Relaxed structures from a DFT study of interstitial Ni at the C core of the basal 90° Shockley partial in SiC (P63mc)

They can include metastable forms and reference structures, such as a clean host or a free molecule. Learned potentials proposed many of the starting structures, and made any amorphous part.

The defect in the dipole's cell (C448NiSi448), relaxed in r2SCAN:
897
Lattice="19.5304 -20.1947 -1.4829 17.7455 20.1947 1.5496 0 0 12.3107" pbc="T T T"
Si 5.318 -2.24 -0.072
C 19.086 -17.973 -0.02
Si 20.882 -17.347 -0.015
C 20.971 -15.453 0.004
C 15.681 -15.426 -0.007
Si 17.454 -14.804 0.001
Si 22.763 -14.827 0.012
C 17.494 -12.911 0.02
C 22.807 -12.922 0.032
Si 15.732 -12.279 0.018
Si 21.035 -12.289 0.029
C 10.426 -10.409 0.028
C 15.735 -10.401 0.033
C 21.05 -10.394 0.043
Si 13.963 -9.783 0.034
Si 19.271 -9.765 0.042
C 8.649 -7.938 0.017
C 13.947 -7.907 0.05
Si 10.422 -7.344 0.045
C 31.808 -5.321 0.031
Si 6.94 -4.816 -0.008
Si 28.179 -4.577 0.037
C 7.016 -2.93 -0.042
C 33.726 -2.815 0.002
C 28.169 -2.604 0.002
Si 31.959 -2.152 -0.017
Si 26.378 -12.312 0.05
C 26.394 -10.396 0.054
Si 24.615 -9.748 0.052
C 19.255 -7.87 0.056
C 24.615 -7.832 0.064
C 29.969 -7.829 0.052
Si 15.707 -7.276 0.052
Si 21.026 -7.235 0.063
Si 26.398 -7.179 0.066
C 10.424 -5.494 0.072
C 15.669 -5.4 0.066
C 20.978 -5.344 0.08
C 26.385 -5.258 0.079
Si 12.173 -4.854 0.065
Si 17.416 -4.744 0.075
Si 22.746 -4.696 0.089
C 12.17 -3.005 0.09
C 17.325 -2.853 0.089
C 22.635 -2.802 0.117
Si 15.543 -2.248 0.09
Si 20.812 -2.192 0.106
Si 26.23 -2.076 0.129
C 15.402 -0.356 0.072
C 20.6 -0.308 0.124
Si 13.611 0.221 0.063
Si 18.799 0.315 0.104
Si 10.457 -2.37 0.161
Si 24.054 0.37 0.188
C 25.846 -0.22 0.297
C 10.538 -0.521 0.377
C 29.615 -0.196 1.304
C 7.918 -0.43 1.414
C 2.877 -0.319 1.435
Si 4.688 0.292 1.408
Si 31.402 0.385 1.43
Si 18.231 -17.335 1.52
C 18.318 -15.444 1.538
Si 14.826 -14.777 1.534
Si 20.1 -14.814 1.546
Si 7.77 -7.327 1.549
C 7.784 -5.465 1.539
C 4.417 -2.87 1.477
C 30.993 -2.762 1.534
Si 7.852 -2.323 1.508
Si 2.689 -2.215 1.474
Si 34.657 -2.188 1.535
Si 29.206 -2.052 1.502
C 34.862 -0.295 1.498
Si 36.662 0.331 1.515
Ni 11.662 0.604 1.508
C 4.9 2.182 1.461
C 31.577 2.274 1.503
Si 6.734 2.774 1.474
Si 33.35 2.881 1.52
Si 28.162 3.024 1.527
C 6.797 4.681 1.51
C 28.174 4.872 1.543
Si 29.943 5.453 1.543
C 12.201 9.771 1.549
Si 10.424 10.435 1.543
C 15.795 12.305 1.534
C 21.101 12.29 1.544
Si 17.579 12.929 1.534
Si 22.874 12.902 1.548
Si 12.238 12.971 1.53
C 17.637 14.821 1.517
C 22.913 14.782 1.531
Si 14.092 15.481 1.51
Si 19.426 15.451 1.516
C 19.538 17.348 1.489
Si 17.794 17.993 1.485
C 23.639 -15.47 1.551
C 14.852 -12.895 1.554
C 20.145 -12.916 1.564
C 25.478 -12.942 1.585
Si 13.087 -12.271 1.554
Si 18.378 -12.287 1.562
Si 23.703 -12.294 1.576
C 13.085 -10.405 1.57
C 18.388 -10.399 1.577
C 23.721 -10.39 1.587
Si 11.311 -9.8 1.57
Si 16.614 -9.772 1.577
Si 21.939 -9.757 1.586
Si 27.286 -9.748 1.596
C 11.304 -7.938 1.582
C 16.595 -7.885 1.593
C 21.93 -7.854 1.6
C 27.294 -7.82 1.602
Si 13.061 -7.305 1.595
Si 18.358 -7.252 1.598
Si 23.708 -7.211 1.606
Si 29.077 -7.173 1.59
C 13.04 -5.436 1.618
C 18.31 -5.366 1.616
C 23.671 -5.313 1.623
C 29.091 -5.239 1.577
Si 9.543 -4.863 1.597
Si 14.792 -4.794 1.615
Si 20.067 -4.72 1.623
Si 30.92 -4.663 1.566
Si 25.449 -4.647 1.628
C 9.554 -3.002 1.64
C 14.738 -2.926 1.635
C 19.958 -2.828 1.643
Si 12.971 -2.368 1.63
Si 18.155 -2.213 1.638
C 13.013 -0.562 1.623
C 17.961 -0.327 1.649
Si 16.157 0.29 1.643
C 10.271 2.085 1.62
C 15.947 2.185 1.619
C 21.253 2.228 1.634
C 26.427 2.392 1.636
Si 12.29 2.775 1.588
Si 17.709 2.829 1.62
Si 22.989 2.879 1.639
C 12.203 4.658 1.58
C 17.614 4.719 1.599
C 22.921 4.764 1.608
Si 8.603 5.292 1.556
Si 14.011 5.316 1.584
Si 19.379 5.363 1.6
Si 24.662 5.437 1.596
C 8.624 7.222 1.552
C 13.98 7.225 1.57
C 19.336 7.256 1.582
C 24.641 7.307 1.58
C 29.95 7.322 1.562
Si 12.194 7.857 1.562
Si 17.555 7.875 1.575
Si 22.868 7.901 1.581
Si 28.177 7.927 1.566
C 17.546 9.767 1.558
C 22.856 9.774 1.568
Si 15.772 10.402 1.551
Si 21.088 10.402 1.561
Si 26.396 10.392 1.572
C 25.358 -2.747 1.665
Si 23.498 -2.158 1.662
C 23.23 -0.279 1.713
Si 21.433 0.336 1.669
Si 9.604 0.152 1.801
Si 26.625 0.547 1.878
Si 28.828 0.55 2.807
C 6.979 -2.971 3.034
Si 5.282 -2.26 3.027
C 5.414 -0.359 2.99
C 32.226 -0.265 2.983
Si 7.172 0.23 2.951
Si 2.033 0.318 2.991
Si 34.022 0.347 3.032
C 7.574 2.119 3.046
C 2.214 2.21 3.007
C 29.003 2.397 3.044
Si 4.024 2.827 3.011
Si 30.76 2.944 3.049
C 16.882 17.359 3.029
C 19.085 -17.973 3.06
Si 20.88 -17.347 3.067
C 20.97 -15.453 3.083
C 15.681 -15.426 3.07
Si 17.454 -14.804 3.079
Si 22.761 -14.826 3.093
C 17.494 -12.911 3.097
C 22.807 -12.921 3.11
Si 15.732 -12.279 3.096
Si 21.035 -12.288 3.107
Si 26.377 -12.311 3.131
C 10.425 -10.409 3.105
C 15.735 -10.401 3.112
C 21.05 -10.393 3.121
C 26.394 -10.395 3.133
Si 13.962 -9.782 3.113
Si 19.271 -9.765 3.12
Si 24.615 -9.748 3.13
C 8.646 -7.938 3.092
C 13.947 -7.907 3.13
C 19.255 -7.87 3.135
C 24.615 -7.832 3.142
C 29.97 -7.829 3.13
Si 10.417 -7.337 3.115
Si 15.706 -7.274 3.138
Si 21.026 -7.235 3.141
Si 26.398 -7.179 3.144
C 10.405 -5.481 3.134
C 31.808 -5.321 3.108
Si 6.924 -4.839 3.066
Si 12.136 -4.81 3.15
Si 28.179 -4.577 3.114
C 33.726 -2.815 3.079
C 28.17 -2.604 3.079
Si 31.96 -2.152 3.06
C 13.206 2.129 3.148
C 34.193 2.237 3.058
Si 15.012 2.793 3.142
C 9.489 4.635 3.122
C 14.92 4.688 3.128
C 20.276 4.737 3.144
C 25.543 4.836 3.136
C 30.806 4.817 3.077
Si 5.911 5.338 3.052
Si 11.291 5.286 3.125
Si 16.702 5.341 3.131
Si 22.03 5.385 3.142
Si 27.297 5.471 3.093
C 11.298 7.21 3.102
C 16.663 7.242 3.114
C 21.994 7.271 3.122
C 27.292 7.332 3.103
Si 9.519 7.863 3.093
Si 14.877 7.863 3.108
Si 20.217 7.884 3.118
Si 25.518 7.921 3.115
C 9.531 9.786 3.083
C 14.876 9.764 3.091
C 20.205 9.769 3.101
C 25.51 9.782 3.111
Si 13.1 10.41 3.085
Si 18.435 10.402 3.094
Si 23.738 10.397 3.105
C 13.122 12.323 3.071
C 18.453 12.297 3.076
C 23.742 12.274 3.091
Si 14.915 12.94 3.069
Si 20.23 12.92 3.078
C 14.969 14.836 3.052
C 20.282 14.809 3.06
Si 22.062 15.429 3.061
Si 16.77 15.462 3.051
C 15.665 -5.397 3.16
C 20.978 -5.344 3.159
C 26.385 -5.258 3.157
Si 17.41 -4.741 3.159
Si 22.746 -4.695 3.168
C 12.073 -2.915 3.171
C 17.31 -2.848 3.179
C 22.634 -2.801 3.196
Si 10.291 -2.36 3.228
Si 15.519 -2.244 3.179
Si 20.811 -2.191 3.186
Si 26.231 -2.076 3.207
C 15.321 -0.354 3.205
C 20.597 -0.307 3.204
Si 13.478 0.212 3.236
Si 18.795 0.316 3.188
C 18.612 2.21 3.164
C 23.868 2.261 3.184
Si 9.451 2.708 3.164
Si 20.362 2.85 3.168
Si 25.569 2.975 3.173
Si 24.056 0.37 3.266
C 25.847 -0.22 3.374
C 9.651 -0.546 3.579
C 8.157 -0.566 4.288
C 29.615 -0.196 4.382
C 2.851 -0.32 4.546
Si 4.644 0.299 4.537
Si 31.402 0.385 4.507
C 17.976 19.888 4.54
Si 18.229 -17.334 4.599
C 23.636 -15.464 4.634
C 18.317 -15.443 4.616
Si 14.826 -14.777 4.612
Si 20.098 -14.813 4.624
C 14.851 -12.895 4.631
C 20.144 -12.915 4.641
Si 13.086 -12.27 4.632
Si 18.377 -12.286 4.639
C 13.083 -10.404 4.647
Si 11.31 -9.798 4.645
Si 7.764 -7.339 4.627
C 7.774 -5.482 4.617
Si 30.921 -4.663 4.644
C 4.405 -2.882 4.572
C 30.994 -2.762 4.611
Si 7.843 -2.399 4.574
Si 2.681 -2.217 4.565
Si 34.657 -2.189 4.614
Si 29.206 -2.052 4.579
C 34.861 -0.295 4.578
Si 36.66 0.33 4.598
C 4.882 2.19 4.56
C 31.577 2.274 4.581
Si 6.716 2.79 4.578
Si 33.35 2.88 4.598
Si 28.162 3.024 4.604
C 6.79 4.692 4.6
C 28.174 4.872 4.621
Si 8.601 5.296 4.648
Si 29.943 5.453 4.62
C 8.623 7.224 4.635
C 13.984 7.228 4.648
C 29.949 7.322 4.64
Si 12.196 7.856 4.64
Si 28.176 7.928 4.643
C 12.201 9.771 4.625
C 17.546 9.766 4.634
C 22.855 9.773 4.644
Si 10.425 10.435 4.621
Si 15.771 10.401 4.627
Si 21.086 10.399 4.638
Si 26.395 10.392 4.648
C 15.794 12.304 4.61
C 21.096 12.286 4.621
Si 17.579 12.928 4.611
Si 22.867 12.894 4.625
Si 12.238 12.971 4.607
C 17.636 14.821 4.595
C 22.899 14.769 4.609
Si 14.093 15.481 4.587
Si 19.425 15.45 4.595
C 19.536 17.347 4.572
Si 17.792 17.992 4.566
C 25.477 -12.938 4.665
Si 23.702 -12.292 4.655
C 18.387 -10.399 4.655
C 23.721 -10.388 4.665
Si 16.613 -9.772 4.655
Si 21.939 -9.756 4.663
Si 27.287 -9.747 4.674
C 11.299 -7.933 4.654
C 16.595 -7.885 4.673
C 21.93 -7.853 4.678
C 27.294 -7.82 4.679
Si 13.055 -7.295 4.665
Si 18.358 -7.25 4.677
Si 23.708 -7.211 4.683
Si 29.077 -7.173 4.667
C 13.02 -5.42 4.685
C 18.309 -5.363 4.695
C 23.671 -5.313 4.701
C 29.091 -5.238 4.655
Si 9.538 -4.898 4.684
Si 14.759 -4.761 4.691
Si 20.066 -4.719 4.701
Si 25.45 -4.647 4.706
C 9.54 -3.065 4.746
C 14.658 -2.867 4.709
C 19.954 -2.826 4.722
C 25.359 -2.747 4.742
Si 12.864 -2.273 4.726
Si 18.149 -2.208 4.717
Si 23.499 -2.158 4.739
C 17.951 -0.322 4.728
Si 16.139 0.297 4.733
Si 21.436 0.338 4.746
C 10.476 2.098 4.711
C 15.933 2.19 4.692
C 21.255 2.229 4.711
C 26.428 2.393 4.714
Si 12.277 2.754 4.693
Si 17.701 2.832 4.694
Si 22.99 2.879 4.716
C 12.223 4.659 4.66
C 17.611 4.72 4.675
C 22.921 4.764 4.685
Si 14.009 5.319 4.665
Si 19.377 5.363 4.676
Si 24.662 5.437 4.673
C 19.336 7.256 4.658
C 24.641 7.307 4.657
Si 17.553 7.874 4.651
Si 22.867 7.9 4.658
C 12.549 -0.393 4.776
C 23.233 -0.279 4.79
Si 10.647 0.203 4.917
Si 26.626 0.547 4.956
Si 7.435 0.207 5.903
Si 28.828 0.55 5.884
C 5.568 -0.358 6.014
C 19.081 -17.971 6.139
Si 20.875 -17.342 6.146
C 15.68 -15.426 6.148
C 6.988 -2.984 6.123
Si 5.309 -2.255 6.097
Si 31.959 -2.152 6.138
C 32.225 -0.265 6.061
Si 2.024 0.322 6.085
Si 34.02 0.347 6.111
C 7.652 2.11 6.085
C 2.209 2.214 6.093
C 34.191 2.237 6.136
C 29.003 2.397 6.122
Si 4.019 2.834 6.098
Si 30.76 2.944 6.127
Si 5.909 5.343 6.136
C 13.122 12.323 6.148
Si 14.915 12.94 6.146
C 14.969 14.836 6.13
C 20.277 14.804 6.14
Si 22.057 15.419 6.145
Si 16.77 15.461 6.13
C 16.882 17.359 6.11
C 20.967 -15.449 6.162
Si 17.453 -14.803 6.157
Si 22.758 -14.821 6.171
C 17.493 -12.91 6.175
C 22.804 -12.918 6.189
Si 15.731 -12.278 6.174
Si 21.033 -12.286 6.184
Si 26.38 -12.31 6.207
C 10.426 -10.408 6.182
C 15.733 -10.4 6.189
C 21.049 -10.392 6.198
C 26.395 -10.394 6.21
Si 13.961 -9.779 6.188
Si 19.271 -9.764 6.197
Si 24.616 -9.747 6.208
C 8.646 -7.942 6.171
C 13.942 -7.901 6.202
C 19.256 -7.869 6.212
C 24.616 -7.832 6.22
C 29.97 -7.827 6.207
Si 10.418 -7.346 6.196
Si 15.701 -7.264 6.209
Si 21.027 -7.234 6.218
Si 26.399 -7.178 6.221
C 10.41 -5.497 6.219
C 15.653 -5.381 6.226
C 20.979 -5.343 6.236
C 26.386 -5.258 6.234
C 31.808 -5.321 6.186
Si 6.926 -4.851 6.15
Si 12.141 -4.817 6.231
Si 17.402 -4.734 6.232
Si 22.746 -4.695 6.245
Si 28.179 -4.577 6.192
C 17.291 -2.841 6.249
C 33.726 -2.815 6.158
C 28.17 -2.604 6.157
Si 15.492 -2.227 6.249
C 13.237 2.162 6.234
C 18.611 2.213 6.236
Si 9.522 2.692 6.222
Si 15.016 2.809 6.229
Si 20.362 2.852 6.242
C 9.511 4.627 6.195
C 14.93 4.702 6.207
C 20.276 4.739 6.22
C 25.543 4.837 6.213
C 30.806 4.817 6.154
Si 11.309 5.29 6.198
Si 16.706 5.348 6.21
Si 22.03 5.385 6.219
Si 27.298 5.471 6.17
C 11.303 7.214 6.18
C 16.667 7.247 6.193
C 21.994 7.271 6.2
C 27.292 7.332 6.18
Si 9.522 7.866 6.171
Si 14.88 7.866 6.185
Si 20.217 7.884 6.195
Si 25.518 7.92 6.193
C 9.533 9.788 6.161
C 14.877 9.766 6.168
C 20.204 9.768 6.179
C 25.509 9.782 6.188
Si 13.1 10.411 6.162
Si 18.434 10.401 6.171
Si 23.736 10.393 6.182
C 18.451 12.296 6.154
C 23.737 12.266 6.168
Si 20.228 12.917 6.156
C 12.082 -2.933 6.265
C 22.636 -2.801 6.272
Si 10.314 -2.396 6.314
Si 20.813 -2.189 6.261
Si 26.232 -2.076 6.284
C 15.263 -0.341 6.262
C 20.601 -0.305 6.278
Si 13.42 0.268 6.293
Si 18.799 0.32 6.259
Si 24.058 0.371 6.342
C 23.869 2.262 6.261
Si 25.569 2.975 6.25
C 25.849 -0.22 6.452
C 9.888 -0.562 6.608
C 8.293 -0.548 7.319
C 29.613 -0.196 7.459
C 4.424 -2.874 7.646
Si 7.888 -2.383 7.636
Si 2.698 -2.214 7.639
C 2.905 -0.318 7.606
Si 4.735 0.295 7.576
Si 31.401 0.385 7.585
C 4.915 2.188 7.622
Si 6.759 2.771 7.63
Si 17.791 17.992 7.649
C 17.97 19.889 7.628
Si 18.227 -17.333 7.677
C 23.639 -15.466 7.704
C 18.316 -15.442 7.694
Si 14.825 -14.777 7.69
Si 20.097 -14.811 7.702
C 14.851 -12.896 7.709
C 20.143 -12.913 7.72
C 25.478 -12.941 7.739
Si 13.087 -12.271 7.709
Si 18.376 -12.285 7.717
Si 23.703 -12.293 7.731
C 13.084 -10.405 7.723
C 18.386 -10.398 7.732
C 23.721 -10.389 7.743
Si 11.311 -9.8 7.724
Si 16.612 -9.77 7.73
Si 21.94 -9.756 7.741
C 11.301 -7.937 7.736
C 16.593 -7.882 7.744
Si 7.767 -7.341 7.707
Si 13.057 -7.299 7.743
Si 29.077 -7.172 7.745
C 7.78 -5.485 7.699
C 29.091 -5.238 7.733
Si 30.92 -4.663 7.722
C 30.993 -2.762 7.689
Si 34.655 -2.188 7.693
Si 29.205 -2.052 7.657
C 34.857 -0.294 7.658
Si 36.654 0.332 7.678
C 31.576 2.274 7.659
Si 33.349 2.881 7.676
Si 28.162 3.024 7.682
C 6.804 4.682 7.668
C 12.233 4.669 7.741
C 28.174 4.872 7.698
Si 8.614 5.29 7.718
Si 14.018 5.327 7.742
Si 29.943 5.453 7.698
C 8.627 7.222 7.71
C 13.988 7.235 7.726
C 19.338 7.258 7.736
C 24.641 7.307 7.735
C 29.949 7.322 7.717
Si 12.199 7.86 7.717
Si 17.556 7.877 7.729
Si 22.867 7.899 7.736
Si 28.177 7.928 7.72
C 12.202 9.774 7.703
C 17.547 9.768 7.713
C 22.854 9.771 7.723
Si 10.426 10.437 7.698
Si 15.772 10.403 7.705
Si 21.085 10.398 7.716
Si 26.395 10.389 7.727
C 15.794 12.305 7.689
C 21.095 12.284 7.699
Si 17.578 12.928 7.69
Si 22.867 12.889 7.704
Si 12.238 12.971 7.685
C 17.635 14.82 7.674
C 22.9 14.763 7.689
Si 19.424 15.449 7.676
Si 14.092 15.481 7.665
C 19.534 17.345 7.657
Si 27.287 -9.746 7.752
C 21.931 -7.854 7.755
C 27.294 -7.819 7.757
Si 18.357 -7.249 7.751
Si 23.709 -7.211 7.761
C 13.027 -5.427 7.762
C 18.307 -5.362 7.766
C 23.672 -5.313 7.778
Si 9.546 -4.906 7.766
Si 14.763 -4.759 7.769
Si 20.065 -4.718 7.775
Si 25.45 -4.647 7.783
C 9.563 -3.075 7.834
C 14.668 -2.866 7.789
C 19.954 -2.825 7.794
C 25.36 -2.747 7.819
Si 12.882 -2.265 7.807
Si 18.148 -2.207 7.785
Si 23.5 -2.157 7.816
C 17.953 -0.32 7.788
Si 16.143 0.303 7.782
Si 21.44 0.339 7.82
C 10.508 2.09 7.795
C 15.948 2.197 7.767
C 21.255 2.23 7.787
C 26.427 2.393 7.792
Si 12.306 2.765 7.772
Si 17.709 2.835 7.771
Si 22.99 2.88 7.793
C 17.616 4.724 7.753
C 22.921 4.765 7.762
Si 19.38 5.366 7.754
Si 24.663 5.437 7.751
C 12.599 -0.38 7.864
C 23.235 -0.279 7.866
Si 10.717 0.193 8.037
Si 26.625 0.547 8.034
Si 7.506 0.214 8.982
Si 28.827 0.55 8.963
C 5.618 -0.354 9.083
C 32.223 -0.265 9.139
Si 2.045 0.322 9.143
C 19.085 -17.971 9.213
Si 20.881 -17.344 9.218
C 20.97 -15.45 9.237
C 15.68 -15.426 9.226
Si 17.453 -14.803 9.235
Si 22.762 -14.825 9.245
Si 6.94 -4.835 9.227
C 7.023 -2.959 9.197
C 33.724 -2.815 9.236
C 28.169 -2.604 9.235
Si 5.334 -2.247 9.17
Si 31.958 -2.152 9.216
Si 34.018 0.348 9.189
C 7.679 2.113 9.157
C 2.217 2.215 9.16
C 34.19 2.238 9.214
C 29.002 2.397 9.2
Si 4.03 2.831 9.159
Si 30.76 2.944 9.205
C 30.805 4.817 9.232
Si 5.913 5.339 9.203
Si 27.298 5.471 9.248
Si 9.524 7.868 9.246
C 9.533 9.789 9.237
C 14.878 9.768 9.247
Si 13.101 10.413 9.24
Si 18.435 10.402 9.25
C 13.122 12.324 9.226
C 18.453 12.297 9.232
C 23.738 12.266 9.247
Si 14.915 12.94 9.225
Si 20.23 12.918 9.235
C 14.968 14.836 9.208
C 20.283 14.807 9.218
Si 22.064 15.425 9.221
Si 16.769 15.461 9.209
C 16.879 17.359 9.189
C 17.493 -12.911 9.253
C 22.806 -12.92 9.265
Si 15.732 -12.279 9.251
Si 21.034 -12.288 9.262
Si 26.378 -12.31 9.282
C 10.426 -10.409 9.26
C 15.735 -10.402 9.265
C 21.05 -10.393 9.276
C 26.394 -10.394 9.287
Si 13.963 -9.783 9.264
Si 19.271 -9.764 9.274
Si 24.615 -9.747 9.285
C 8.648 -7.94 9.252
C 13.947 -7.909 9.276
C 19.255 -7.869 9.288
C 24.615 -7.831 9.297
C 29.969 -7.827 9.285
Si 10.422 -7.346 9.278
Si 15.704 -7.268 9.284
Si 21.026 -7.235 9.295
Si 26.398 -7.178 9.299
C 10.418 -5.496 9.303
C 15.661 -5.386 9.299
C 20.979 -5.344 9.311
C 26.385 -5.258 9.312
C 31.807 -5.321 9.264
Si 12.152 -4.824 9.307
Si 17.409 -4.737 9.307
Si 22.746 -4.695 9.321
Si 28.179 -4.577 9.27
C 12.106 -2.942 9.341
C 17.309 -2.845 9.322
C 22.636 -2.802 9.348
Si 15.52 -2.229 9.32
Si 20.814 -2.19 9.335
C 15.328 -0.341 9.321
C 20.605 -0.306 9.349
Si 13.516 0.271 9.337
Si 18.807 0.319 9.325
C 13.265 2.167 9.308
C 18.616 2.213 9.313
C 23.868 2.262 9.339
Si 9.551 2.696 9.295
Si 15.034 2.816 9.305
Si 20.365 2.852 9.32
Si 25.569 2.974 9.328
C 9.52 4.632 9.269
C 14.939 4.708 9.286
C 20.277 4.739 9.298
C 25.543 4.837 9.291
Si 11.315 5.297 9.273
Si 16.712 5.352 9.287
Si 22.031 5.385 9.297
C 11.305 7.219 9.258
C 16.67 7.25 9.271
C 21.995 7.272 9.278
C 27.292 7.332 9.258
Si 14.882 7.87 9.262
Si 20.218 7.885 9.273
Si 25.518 7.92 9.271
C 20.205 9.769 9.258
C 25.51 9.781 9.267
Si 23.736 10.393 9.261
Si 10.345 -2.393 9.398
Si 26.231 -2.076 9.362
Si 24.056 0.37 9.421
C 25.847 -0.22 9.53
C 9.955 -0.554 9.712
C 8.344 -0.53 10.435
C 29.613 -0.196 10.538
Si 4.731 0.298 10.632
C 4.427 -2.87 10.711
Si 7.921 -2.361 10.724
Si 2.699 -2.213 10.707
Si 29.205 -2.052 10.735
C 2.904 -0.317 10.67
C 34.861 -0.294 10.732
Si 36.66 0.332 10.749
Si 31.4 0.385 10.663
C 4.91 2.189 10.686
C 31.576 2.274 10.737
Si 6.747 2.775 10.69
C 6.802 4.684 10.736
Si 14.092 15.481 10.743
C 19.539 17.347 10.728
Si 17.795 17.993 10.722
C 17.982 19.89 10.696
Si 18.23 -17.334 10.753
C 23.641 -15.47 10.781
C 18.318 -15.443 10.771
Si 14.826 -14.777 10.768
Si 20.099 -14.814 10.779
C 14.852 -12.895 10.787
C 20.145 -12.915 10.797
C 25.479 -12.943 10.816
Si 13.087 -12.271 10.787
Si 18.378 -12.287 10.795
Si 23.704 -12.295 10.808
C 13.086 -10.405 10.801
C 18.388 -10.399 10.809
C 23.721 -10.39 10.82
Si 11.311 -9.801 10.803
Si 16.614 -9.772 10.807
Si 21.94 -9.757 10.818
Si 27.286 -9.747 10.829
C 11.304 -7.939 10.815
C 16.595 -7.886 10.82
C 21.93 -7.854 10.832
C 27.294 -7.82 10.835
Si 7.77 -7.329 10.786
Si 13.064 -7.31 10.817
Si 18.359 -7.251 10.828
Si 23.708 -7.211 10.838
Si 29.077 -7.173 10.823
C 7.789 -5.467 10.779
C 13.042 -5.446 10.831
C 18.311 -5.365 10.843
C 29.09 -5.238 10.811
Si 14.777 -4.772 10.843
Si 30.92 -4.663 10.8
C 30.992 -2.762 10.767
Si 34.657 -2.188 10.768
Si 16.191 0.299 10.846
C 15.958 2.194 10.846
Si 12.325 2.777 10.84
Si 17.715 2.836 10.849
Si 33.348 2.881 10.754
Si 28.162 3.024 10.76
C 12.242 4.677 10.818
C 17.618 4.725 10.832
C 22.921 4.764 10.841
C 28.174 4.872 10.776
Si 8.608 5.301 10.783
Si 14.023 5.331 10.819
Si 19.382 5.366 10.833
Si 24.662 5.436 10.829
Si 29.943 5.453 10.776
C 8.625 7.228 10.782
C 13.99 7.237 10.803
C 19.338 7.259 10.815
C 24.641 7.307 10.813
C 29.95 7.322 10.795
Si 12.2 7.862 10.795
Si 17.557 7.878 10.808
Si 22.868 7.9 10.815
Si 28.177 7.927 10.799
C 12.202 9.775 10.781
C 17.547 9.769 10.792
C 22.855 9.773 10.802
Si 10.425 10.437 10.776
Si 15.772 10.403 10.784
Si 21.087 10.401 10.794
Si 26.396 10.39 10.806
C 15.795 12.305 10.767
C 21.099 12.287 10.777
Si 17.58 12.929 10.768
Si 22.872 12.896 10.781
Si 12.238 12.971 10.763
C 17.637 14.821 10.751
C 22.911 14.773 10.766
Si 19.427 15.451 10.751
C 23.671 -5.313 10.856
Si 9.559 -4.889 10.851
Si 20.069 -4.72 10.853
Si 25.449 -4.647 10.861
C 9.597 -3.051 10.928
C 14.705 -2.881 10.859
C 19.962 -2.828 10.871
C 25.358 -2.747 10.897
Si 12.931 -2.285 10.87
Si 18.162 -2.211 10.861
Si 23.498 -2.158 10.894
C 12.745 -0.395 10.869
C 17.983 -0.324 10.86
C 23.231 -0.279 10.945
Si 21.434 0.337 10.899
C 10.536 2.103 10.87
C 21.253 2.229 10.866
C 26.427 2.392 10.869
Si 22.989 2.879 10.872
Si 10.926 0.214 11.063
Si 26.624 0.547 11.113
Si 28.827 0.55 12.041
C 5.568 -0.349 12.148
Si 7.442 0.235 12.091
C 32.225 -0.265 12.216
Si 2.039 0.321 12.212
C 7.638 2.13 12.221
C 2.217 2.213 12.235
Si 4.03 2.827 12.233
Si 34.021 0.347 12.265
C 34.192 2.237 12.291
C 29.002 2.397 12.278
Si 9.489 2.721 12.329
Si 30.76 2.944 12.283
C 9.502 4.646 12.33
C 30.806 4.817 12.31
Si 5.914 5.335 12.278
Si 11.299 5.297 12.337
Si 27.297 5.471 12.326
C 11.301 7.217 12.334
C 16.668 7.248 12.349
C 27.292 7.332 12.336
Si 9.52 7.866 12.323
Si 14.88 7.866 12.341
Si 25.518 7.92 12.349
C 9.532 9.788 12.316
C 14.877 9.766 12.326
C 20.206 9.77 12.336
C 25.51 9.782 12.345
Si 13.1 10.412 12.319
Si 18.435 10.402 12.328
Si 23.738 10.397 12.339
C 13.122 12.324 12.305
C 18.455 12.298 12.31
C 23.742 12.272 12.325
Si 14.915 12.94 12.303
Si 20.232 12.921 12.312
C 14.969 14.836 12.285
C 20.285 14.809 12.294
Si 22.067 15.43 12.295
Si 16.77 15.462 12.285
C 16.881 17.359 12.263
C 13.273 2.152 12.379
C 18.614 2.209 12.396
C 23.867 2.261 12.417
Si 15.042 2.812 12.382
Si 20.363 2.85 12.4
Si 25.568 2.974 12.406
C 14.936 4.703 12.364
C 20.277 4.737 12.377
C 25.543 4.836 12.369
Si 16.711 5.35 12.366
Si 22.031 5.385 12.376
C 21.995 7.271 12.356
Si 20.218 7.885 12.352
C 17.98 19.889 13.769
